Simulation summary

formula & symmetry & case & theory & remark & result \\
\hline
freestanding (111)-oriented cubic Fm-3m ZrO₂ thin film with a thickness of 5 cation layers & - & +3% biaxial lattice strain, bare, symmetry enforced & one-shot HSE06 on r2SCAN+rVV10 orbitals and geometries & this method missed its lab check; keeps its phase only while its symmetry is held; the k-mesh can miss a band edge & mean bulk-based ionization potential (IP) of the top and bottom surfaces 7.62 eV \\
Ge(110), with one H on each top Ge atom & - & etch step (*Ge)(*GeH)2GeH + HCl(g) → (*GeH)2GeHCl + *GeH (HCl breaking the Ge-Ge back bond), 1.36 nm² cell & transition-state theory on HSE06-D3(BJ)//r2SCAN+rVV10 & r2SCAN+rVV10 missed its lab check on barriers & log10 of the reaction rate per free site in s⁻¹ from the gas phase at 1 Torr and 25 °C -27.9; log10 of the reaction rate per free site in s⁻¹ from the gas phase at 1 Torr and 250 °C -14.5; log10 of the reaction rate per free site in s⁻¹ from the gas phase at 1 Torr and 600 °C -7.2; decadic logarithm of the barrier-crossing rate constant in s⁻¹ from the adsorbed state at 25 °C -21.7; decadic logarithm of the barrier-crossing rate constant in s⁻¹ from the adsorbed state at 250 °C -7.3 \\
cubic boron arsenide & F4̄3m, cubic & complex of a vacancy on the B sublattice and Si incorporated on the B sublattice, lowest-energy configuration for each charge state & HSE06 & not checked against measurements & P_min (q = -2, E_F at VBM), lowest principal value of the elastic dipole tensor P_ij (P > 0 for expansion) 8.3 eV; intermediate principal component of the defect elastic dipole in charge state -2, Fermi energy at the valence-band maximum, positive for a defect that expands the host 10.7 eV; P_max(q = -2, E_F = E_VBM), largest eigenvalue of the elastic dipole tensor (positive = expansion) 11.0 eV \\
C-type scandia & - & complex of a vacancy on the Sc sublattice and Fe incorporated on the Sc sublattice, ground-state configuration along the migration path & HSE06 & a rival form or path lies close; not checked against measurements & relaxation volume for q = -3, E_F at the VBM 6.8 Å^3; relaxation volume of the defect with charge -3, electron chemical potential at the CBM 2.9 Å^3 \\
the aqueous equilibrium [WO(OH)3(H2O)2] + C4H6O6 ⇌ [WO(C4H4O6)(OH)(H2O)] + 3 H2O & - & ligand, in any protonation state: L-tartrate & r2SCAN-D4/SMD//B3LYP-D4 with 12 explicit outer waters & not checked against measurements, and ωB97M-V/SMD's mean absolute error on binding constants is 2.5 log units & log_10 K (25 °C) 4.2 \\
Rh(111)/Pca2_1-Hf₀.₅Zr₀.₅O₂(111)/Rh(111) junction in short circuit & - & 6 cation planes thick, ordered alloy, fcc Rh strained to fit the film, abrupt single-domain model, polarization counted from cubic fluorite, with 1/2 O removed and 1/2 F added for each outermost cation at its top interface, polarized away from the top interface & PBEsol on r2SCAN+rVV10 geometries & not checked against measurements; includes any change in the interface's reconstruction & energy change from the stoichiometric interface (relative to O2 and F2 at 0 K, uncorrected) -0.28 eV per O replaced \\
Al on Zn's site with added H near the interface of amorphous Al2O3 on ZnO(11-20) & - & 2.3 Å into the ZnO from interface 1 & HISS & one site in one model; not checked against measurements & E_bind(H) (relative to the isolated atom, ε_F at the VBM of ZnO, positive if exothermic) 4.90 eV; H binding energy E_b (free-atom reference, positive if bound, E_F at ZnO midgap) 3.18 eV; energy released on binding a free H atom with the Fermi level at the bottom of the ZnO conduction band 1.46 eV \\
H-terminated Si(100)-(2×1) (one H per dimer atom) & - & etch step (*Si)2(*SiH)Si• + CF4(g) → (*Si)2(*SiH)SiF + CF3(g) (the dangling bond taking F from CF4), simulation box with 1.18 nm² in-plane area & r2SCAN+rVV10 & its k-points omit Γ, so the gap may be too wide & E_LUMO − E_vac of the slab (after the step, any gaseous product desorbed) -3.79 eV \\
amorphous indium-zinc oxide (2:1 In:Zn) & - & metal atom (of those within 4 Å) whose 1s level changes most at an O vacancy (charge +2) & LAK on r2SCAN geometries & such values missed their lab check, which had only other elements; a learned potential made the glass; some sites aren't minima in HSE06; some sites include a lasting rearrangement of the glass & average magnitude of C_Q = e²qQ/h for ¹¹⁵In over the 3 sites with In–O coordination number 6 199 MHz \\
gas-phase silylation Cu(dmap)2 + SiHCl3 → Cu(SiCl3)(dmap) + Hdmap & - & Hdmap: 1-dimethylamino-2-propanol, dmap: 1-dimethylamino-2-propoxide & PBE0-D3(BJ)//ωB97X-D3(BJ) & not checked against measurements & ΔH_rxn at 298 K 63.4 kJ/mol \\
bare diamond(100), with symmetric dimers (2×1) & - & Mo atom (bonded to 2 O and 2 Cl, and to 2 C of the surface) of intact adsorbed MoO2Cl2, coverage 0.99 per nm² & PBEsol ΔSCF on r2SCAN+rVV10 geometries & its lab check passed, but had no case like this; partly dissociated, with a bond stretched by over 18%; its calibration, in a metal, may not carry over; less sure, as electrons probably drifted into a level that the hole pulls down; less sure for a transition metal in a compound & BE(Mo 3d5/2) relative to E_vac of the surface prior to adsorption (single-line experimental calibration) 236.02 eV \\
surface reaction CH₃OH_ads → CH₂OH_ads + H_ads on Ir(111) with 9.7 × 10¹⁴ cm⁻² of preadsorbed O & - & slab area 1.03 × 10⁻¹⁴ cm² per cell & optB88-vdW//rev-vdW-DF2 & the same calculation in rev-vdW-DF2 missed its lab check on clean surfaces' barriers; the barrier may be too high, as the path starts above the reactants' lowest state; the layer rearranges into a higher form than its reference, and a lower one may exist; the search may have missed a lower arrangement of the layer & apparent activation barrier, referenced to the gas-phase reactant 0.73 eV; transition-state destabilisation relative to the clean surface, both energies referenced to the gas (positive = less stable) 0.65 eV \\
gaseous AlH2(hmds) & - & name: (bis(trimethylsilyl)amido)dihydridoaluminium & binary-encounter-Bethe (BEB) theory on G0W0 levels//ωB97X-D3(BJ) & not checked against measurements & electron-impact total ionization cross section (TICS) at 10 eV 0.109 Å²; electron-impact total ionization cross section (TICS) at 12 eV 1.05 Å²; electron-impact total ionization cross section (TICS) at 15 eV 4.53 Å²; electron-impact total ionization cross section (TICS) at 20 eV 12.5 Å²; electron-impact total ionization cross section (TICS) at 30 eV 23.2 Å²; electron-impact total ionization cross section (TICS) at 50 eV 31.0 Å² \\
added Y atom in a-ZrB₂ & - & relaxation started from the biggest holes in the network, averaged over sites & r2SCAN & not checked against measurements; a learned potential made the glass; the glass settled further at some sites & solution energy relative to bulk Y 1.42 eV \\
GaN with SiO₂ films on its polar faces & - & added Si atom (bonded to 3 N at 1.85 to 1.93 Å; 0.6 Å into the GaN from the interface at the Ga face (0001) of GaN) at a Ga dangling bond (backed by three N) with Si in place of the Ga (charge 0; 0.6 Å into the GaN from the interface at the Ga face (0001) of GaN) in a stack & r2SCAN ΔSCF on HSE06 geometries & atoms' shifts narrowly missed their lab check; one small model of the interface; the frozen core made Si's shifts 12% too large in test molecules; includes this model's interface dipole & ΔBE(Si 2p) vs. the interior mean of defect-free amorphous SiO₂ -2.76 eV \\
chlorine substituting for oxygen in amorphous indium gallium zinc oxide (In:Ga:Zn = 2:1:1) & - & site-averaged & HSE06 (relaxed in HSE06) & a learned potential made the glass; not checked against measurements; the sites that gave a value needn't be typical & reaction energy for filling the oxygen vacancy with ½Cl₂ (charge state 0 → +1, Fermi level at the CBM, negative if favorable) -1.60 eV; reaction energy for filling the oxygen vacancy with ½Cl₂ (charge state +2 → +1, Fermi level at the CBM, negative if favorable) -1.78 eV \\
AlI₃(ads) → AlI₂(ads) + I(ads) on Al₃Ti(110) (Al termination, Ti precoverage 17.9 nm⁻²) & - & slab area 1.4 × 10⁻¹⁴ cm² per cell & harmonic transition-state theory on RPBE//rev-vdW-DF2 & the surface itself rearranges; the program warned about an electronic state; the saddle is mainly another motion than the bond's breaking; may be too fast, as any rise to the separated fragments isn't counted; further bonds break past the saddle & log10 of the probability of reaction per surface impingement from the gas at 300 °C 0.0 \\
2H-MoTe2 (P63/mmc) with Br on 1% of the Te sites (2.6×10²⁰ cm⁻³) & - & bulk layered crystal, periodic array of neutral dopants, at the undoped r2SCAN+rVV10 lattice, site symmetry m, no spin-orbit coupling & r2SCAN on r2SCAN+rVV10 geometries & not checked against measurements; another form is close in energy, and other methods may prefer it & conduction electron group velocity as a fraction of the undoped band's at the filling level for one electron per dopant atom, corrected for folding by the dopant superlattice 0.98; retained spectral weight (unfolded conduction band, at the level for 1 electron/dopant) 94 %; Br character of the conduction band at the Fermi level corresponding to one electron per dopant 0.2 %; projection of the pristine host conduction band onto the atom the dopant replaces, at the Fermi energy assuming one electron per dopant 0.2 % \\
aluminum nitride & P6₃mc, hexagonal & titanium on the aluminum sublattice at a threading screw dislocation with b = [0001], [0001] Burgers vector, [0001] line, energetically preferred core among those found, defect–defect distance along the line 10.0 Å & r2SCAN & this method missed its lab check in Si & binding energy to the dislocation (positive = attractive) for a mid-gap Fermi level, charge state 0 at the core and +1 in the bulk 1.28 eV; binding energy to the dislocation in charge state +1 (positive = attractive) 1.22 eV; binding energy to the dislocation in charge state 0 (positive = attractive) 2.05 eV; binding energy to the dislocation in charge state -1 (positive = attractive) 3.74 eV \\
transition state 1 in the aqueous-phase Al–O scission of the Al₂O₃ model cluster Al(OH)₂(H₂O)-OAl(OH)₂(H₂O) by H₃PO₄ & - & 3 further explicit waters, etchant at 1 mol/L, a path on which the metal first binds the new group; at this point: Al-O forms & ωB97M-V/SMD//B3LYP-D4 & - & Wiberg bond index (WBI) for the incipient Al–O bond 0.19 \\
bare rutile SnO2(110) & - & ordered monolayer of the carboxylic acid C12H22O2 (R-COOH → RCOO* + H*, R = undec-10-enyl, H* on a surface anion), 4.66 molecules per nm², 2 per cell & r2SCAN+rVV10 on rev-vdW-DF2 geometries & this kind of calculation missed its lab check; sensitive to the slab's thickness; such changes were mostly too negative; not every molecule is bonded to the surface; protons moved, so the layer isn't quite the equation's product & vacuum level shift ΔE_vac on coating, excluding band bending -1.84 eV \\
NH₂/NH-terminated a-Si₃N₄ (4.3 NH₂ nm⁻², 4.3 NH nm⁻²) & - & etch step (*N)3SiF + HF(g) + H2O(g) → (*N)2SiF2 + *NH + H2O(g) (HF breaking the Si-N back bond, with H2O as the proton's relay), Si site with initial bond lengths Si-F 1.61 Å and Si-N 1.74, 1.74, 1.75 Å, breaking the 1.74 Å bond, 1.16 nm² cell & transition-state theory on HSE06-D3(BJ)//r2SCAN+rVV10 with a CCSD(T) cluster correction & r2SCAN+rVV10 missed its lab check on barriers; a higher saddle may lie on the way; a lower path may exist; its edge-sharing tetrahedra may be unusually reactive; one patch of a glass that a learned potential made; one site of one small amorphous model; the surface is metastable, as it has a lower form & decadic logarithm of the barrier-crossing rate constant in s⁻¹ from the adsorbed state at 25 °C -26.7; decadic logarithm of the barrier-crossing rate constant in s⁻¹ from the adsorbed state at 250 °C -9.3; decadic logarithm of the barrier-crossing rate constant in s⁻¹ from the adsorbed state at 600 °C 0.0 \\
α-cristobalite SiO₂(101) with 4.9 Q3 silanols (single Si-OH) per nm² & - & reaction O-Sb(NMe2)2* + H2O → O-Sb(NMe2)(OH)* + HNMe2 (co-reactant's ligand exchange; following O-H* + Sb(NMe2)3 → O-Sb(NMe2)2* + HNMe2; the grafted Sb is bonded to one O of the surface), slab model with a 1.63 nm² lateral cell & r2SCAN+rVV10 & the saddle covers only a later part of the step & zero-point energy correction to the activation energy from the adsorbed state -0.03 eV; zero-point correction to E_TS, with the separated reactants as the zero of energy 0.08 eV \\
1L Al₂SeTe₂ (α-In₂Se₃ prototype, bottom→top Se-Al-Te-Al-Te) & - & reversed form, fourfold metal above, in the cell of the polar form with fourfold metal below & LDA & not checked against measurements & VBM relative to the vacuum level above -4.342 eV; E_CBM w.r.t. the vacuum above the top surface -3.467 eV \\